tetragonal Sr<sub>2</sub>Pt<sub>4</sub>ZnAl<sub>3</sub> (P-4m2)
functional: r²SCAN
interband part of Im ε(ω) at a photon energy of 3 eV: 6.5
interband part of Im ε(ω) at a photon energy of 5 eV: 4.2

LaCoRu (Imma)
functional: r²SCAN
interband part of Im ε(ω) at a photon energy of 3 eV: 21
interband part of Im ε(ω) at a photon energy of 5 eV: 9.3

orthorhombic PtAu<sub>5</sub>Zn<sub>6</sub> (Immm)
functional: r²SCAN
interband part of Im ε(ω) at a photon energy of 0.5 eV: 58
interband part of Im ε(ω) at a photon energy of 0.75 eV: 28
interband part of Im ε(ω) at a photon energy of 1 eV: 16
interband part of Im ε(ω) at a photon energy of 1.25 eV: 8.1
interband part of Im ε(ω) at a photon energy of 1.5 eV: 5.3
interband part of Im ε(ω) at a photon energy of 2 eV: 5.1

orthorhombic YAuAl<sub>4</sub> (Cmcm)
functional: r²SCAN
interband part of Im ε(ω) at a photon energy of 0.5 eV: 63
interband part of Im ε(ω) at a photon energy of 0.75 eV: 58
interband part of Im ε(ω) at a photon energy of 1 eV: 50
interband part of Im ε(ω) at a photon energy of 1.25 eV: 41
interband part of Im ε(ω) at a photon energy of 1.5 eV: 31
interband part of Im ε(ω) at a photon energy of 2 eV: 31

tetragonal SrNiIrAs<sub>2</sub> (I-4m2)
functional: r²SCAN
interband part of Im ε(ω) at a photon energy of 3 eV: 8.0
interband part of Im ε(ω) at a photon energy of 5 eV: 6.7

orthorhombic CaAuZn<sub>4</sub> (Cmcm)
functional: r²SCAN
interband part of Im ε(ω) at a photon energy of 3 eV: 5.4
interband part of Im ε(ω) at a photon energy of 5 eV: 4.4

orthorhombic Y<sub>3</sub>Cu<sub>4</sub>Si<sub>4</sub> (Immm)
functional: r²SCAN
interband part of Im ε(ω) at a photon energy of 0.5 eV: 35
interband part of Im ε(ω) at a photon energy of 0.75 eV: 18
interband part of Im ε(ω) at a photon energy of 1 eV: 15
interband part of Im ε(ω) at a photon energy of 1.25 eV: 15
interband part of Im ε(ω) at a photon energy of 1.5 eV: 18
interband part of Im ε(ω) at a photon energy of 2 eV: 18

Pd5PtIn6 (Cmmm)
functional: r²SCAN
interband part of Im ε(ω) at a photon energy of 0.5 eV: 24
interband part of Im ε(ω) at a photon energy of 0.75 eV: 6.5
interband part of Im ε(ω) at a photon energy of 1 eV: 3.2
interband part of Im ε(ω) at a photon energy of 1.25 eV: 2.7
interband part of Im ε(ω) at a photon energy of 1.5 eV: 3.0
interband part of Im ε(ω) at a photon energy of 2 eV: 6.3

tetragonal Cu<sub>15</sub>Al<sub>4</sub>Si (P4/mmm)
functional: r²SCAN
interband part of Im ε(ω) at a photon energy of 0.5 eV: 52
interband part of Im ε(ω) at a photon energy of 0.75 eV: 19
interband part of Im ε(ω) at a photon energy of 1 eV: 7.1
interband part of Im ε(ω) at a photon energy of 1.25 eV: 4.1
interband part of Im ε(ω) at a photon energy of 1.5 eV: 4.0
interband part of Im ε(ω) at a photon energy of 2 eV: 4.8

rhombohedral Pt<sub>2</sub>Bi<sub>3</sub> (R-3c)
functional: r2SCAN+rVV10
interband part of Im ε(ω) at a photon energy of 3 eV: 14
interband part of Im ε(ω) at a photon energy of 5 eV: 5.6

Mg2Pd3In (P-3m1)
functional: r²SCAN
interband part of Im ε(ω) at a photon energy of 0.5 eV: 51
interband part of Im ε(ω) at a photon energy of 0.75 eV: 12
interband part of Im ε(ω) at a photon energy of 1 eV: 5.1
interband part of Im ε(ω) at a photon energy of 1.25 eV: 3.0
interband part of Im ε(ω) at a photon energy of 1.5 eV: 2.4
interband part of Im ε(ω) at a photon energy of 2 eV: 4.2

tetragonal Mg<sub>2</sub>Rh<sub>2</sub>Si (P4/mbm)
functional: r²SCAN
interband part of Im ε(ω) at a photon energy of 0.5 eV: 8.9
interband part of Im ε(ω) at a photon energy of 0.75 eV: 9.1
interband part of Im ε(ω) at a photon energy of 1 eV: 11
interband part of Im ε(ω) at a photon energy of 1.25 eV: 6.9
interband part of Im ε(ω) at a photon energy of 1.5 eV: 7.1
interband part of Im ε(ω) at a photon energy of 2 eV: 14

Y3Au4Sn4 (Immm)
functional: r²SCAN
interband part of Im ε(ω) at a photon energy of 0.5 eV: 35
interband part of Im ε(ω) at a photon energy of 0.75 eV: 35
interband part of Im ε(ω) at a photon energy of 1 eV: 23
interband part of Im ε(ω) at a photon energy of 1.25 eV: 30
interband part of Im ε(ω) at a photon energy of 1.5 eV: 24
interband part of Im ε(ω) at a photon energy of 2 eV: 22

orthorhombic Fe<sub>6</sub>NiIr (Cmmm)
functional: r²SCAN
interband part of Im ε(ω) at a photon energy of 3 eV: 16
interband part of Im ε(ω) at a photon energy of 5 eV: 6.5

cubic TiPtAuAl (F-43m)
functional: r²SCAN
interband part of Im ε(ω) at a photon energy of 0.5 eV: 31
interband part of Im ε(ω) at a photon energy of 0.75 eV: 46
interband part of Im ε(ω) at a photon energy of 1 eV: 39
interband part of Im ε(ω) at a photon energy of 1.25 eV: 20
interband part of Im ε(ω) at a photon energy of 1.5 eV: 17
interband part of Im ε(ω) at a photon energy of 2 eV: 12

cubic Ag<sub>2</sub>Ru<sub>2</sub>O<sub>7</sub> (Fd-3m)
functional: r²SCAN
interband part of Im ε(ω) at a photon energy of 0.5 eV: 28
interband part of Im ε(ω) at a photon energy of 0.75 eV: 25
interband part of Im ε(ω) at a photon energy of 1 eV: 25
interband part of Im ε(ω) at a photon energy of 1.25 eV: 28
interband part of Im ε(ω) at a photon energy of 1.5 eV: 18
interband part of Im ε(ω) at a photon energy of 2 eV: 13

orthorhombic Hf<sub>3</sub>PdPt<sub>2</sub>Zn<sub>2</sub>Al (Amm2)
functional: r²SCAN
interband part of Im ε(ω) at a photon energy of 3 eV: 13
interband part of Im ε(ω) at a photon energy of 5 eV: 10

tetragonal Mn<sub>2</sub>TaAl (P4/mmm)
functional: r²SCAN
interband part of Im ε(ω) at a photon energy of 0.5 eV: 25
interband part of Im ε(ω) at a photon energy of 0.75 eV: 23
interband part of Im ε(ω) at a photon energy of 1 eV: 26
interband part of Im ε(ω) at a photon energy of 1.25 eV: 25
interband part of Im ε(ω) at a photon energy of 1.5 eV: 23
interband part of Im ε(ω) at a photon energy of 2 eV: 19

tetragonal SrAu<sub>2</sub>In<sub>2</sub> (P4/nmm)
functional: r²SCAN
interband part of Im ε(ω) at a photon energy of 0.5 eV: 92
interband part of Im ε(ω) at a photon energy of 0.75 eV: 37
interband part of Im ε(ω) at a photon energy of 1 eV: 33
interband part of Im ε(ω) at a photon energy of 1.25 eV: 25
interband part of Im ε(ω) at a photon energy of 1.5 eV: 24
interband part of Im ε(ω) at a photon energy of 2 eV: 15

Sc3RhGa3Si2 (P-62m)
functional: r²SCAN
interband part of Im ε(ω) at a photon energy of 3 eV: 20
interband part of Im ε(ω) at a photon energy of 5 eV: 11

tetragonal La<sub>2</sub>Rh<sub>3</sub>IrSi<sub>4</sub> (P-4m2)
functional: r²SCAN
interband part of Im ε(ω) at a photon energy of 3 eV: 13
interband part of Im ε(ω) at a photon energy of 5 eV: 8.8

rhombohedral Ca<sub>4</sub>RhAg<sub>2</sub> (R-3m)
functional: r²SCAN
interband part of Im ε(ω) at a photon energy of 0.5 eV: 80
interband part of Im ε(ω) at a photon energy of 0.75 eV: 75
interband part of Im ε(ω) at a photon energy of 1 eV: 33
interband part of Im ε(ω) at a photon energy of 1.25 eV: 17
interband part of Im ε(ω) at a photon energy of 1.5 eV: 15
interband part of Im ε(ω) at a photon energy of 2 eV: 11

AuSc3N (Imma, #74)
functional: r²SCAN
interband part of Im ε(ω) at a photon energy of 0.5 eV: 21
interband part of Im ε(ω) at a photon energy of 0.75 eV: 15
interband part of Im ε(ω) at a photon energy of 1 eV: 16
interband part of Im ε(ω) at a photon energy of 1.25 eV: 15
interband part of Im ε(ω) at a photon energy of 1.5 eV: 13
interband part of Im ε(ω) at a photon energy of 2 eV: 11

monoclinic HfTiNb<sub>2</sub>C<sub>4</sub> (P2/m)
functional: r²SCAN
interband part of Im ε(ω) at a photon energy of 0.5 eV: 35
interband part of Im ε(ω) at a photon energy of 0.75 eV: 13
interband part of Im ε(ω) at a photon energy of 1 eV: 8.6
interband part of Im ε(ω) at a photon energy of 1.25 eV: 8.0
interband part of Im ε(ω) at a photon energy of 1.5 eV: 7.7
interband part of Im ε(ω) at a photon energy of 2 eV: 7.2

Sc5MgPt4 (P4/mmm)
functional: r²SCAN
interband part of Im ε(ω) at a photon energy of 3 eV: 4.9
interband part of Im ε(ω) at a photon energy of 5 eV: 15

La6P3SeS2 (C2/m)
functional: r2SCAN+rVV10
interband part of Im ε(ω) at a photon energy of 3 eV: 5.1
interband part of Im ε(ω) at a photon energy of 5 eV: 7.2

cubic LaCuAuIn (F-43m)
functional: r²SCAN
interband part of Im ε(ω) at a photon energy of 3 eV: 7.4
interband part of Im ε(ω) at a photon energy of 5 eV: 7.3

awaruite (FeNi<sub>3</sub>)
functional: r²SCAN
interband part of Im ε(ω) at a photon energy of 0.5 eV: 15
interband part of Im ε(ω) at a photon energy of 0.75 eV: 22
interband part of Im ε(ω) at a photon energy of 1 eV: 16
interband part of Im ε(ω) at a photon energy of 1.25 eV: 28
interband part of Im ε(ω) at a photon energy of 1.5 eV: 40
interband part of Im ε(ω) at a photon energy of 2 eV: 31

monoclinic CuAu (C2/m)
functional: r²SCAN
interband part of Im ε(ω) at a photon energy of 3 eV: 7.1
interband part of Im ε(ω) at a photon energy of 5 eV: 4.8

orthorhombic NaAuGe (Imm2)
functional: r²SCAN
interband part of Im ε(ω) at a photon energy of 3 eV: 12
interband part of Im ε(ω) at a photon energy of 5 eV: 5.2

C15 Laves phase BaPd<sub>2</sub> (Fd-3m)
functional: r²SCAN
interband part of Im ε(ω) at a photon energy of 0.5 eV: 8.4
interband part of Im ε(ω) at a photon energy of 0.75 eV: 22
interband part of Im ε(ω) at a photon energy of 1 eV: 16
interband part of Im ε(ω) at a photon energy of 1.25 eV: 16
interband part of Im ε(ω) at a photon energy of 1.5 eV: 18
interband part of Im ε(ω) at a photon energy of 2 eV: 24

Sc2ZrZnC (P4/mmm)
functional: r²SCAN
interband part of Im ε(ω) at a photon energy of 0.5 eV: 22
interband part of Im ε(ω) at a photon energy of 0.75 eV: 19
interband part of Im ε(ω) at a photon energy of 1 eV: 18
interband part of Im ε(ω) at a photon energy of 1.25 eV: 15
interband part of Im ε(ω) at a photon energy of 1.5 eV: 16
interband part of Im ε(ω) at a photon energy of 2 eV: 12